First-principles data

Ge2I6Si (No. 148) was studied in r2SCAN+rVV10, where its E_f equals -0.22 eV/atom. Within r2SCAN meta-GGA, K2S4Si (No. 5) is found to have a net magnetic moment μ of 0.00 Bohr magnetons per atom.